First-principles data

HgNbBr6 (space group C2/m)
functional: r²SCAN+rVV10 shifted to the HSE06 gap
direct absorption onset at α = 10 μm⁻¹: 2.06 eV
limiting efficiency of a 0.5-micrometre-thick solar cell based on the direct absorption spectrum: 19.0 %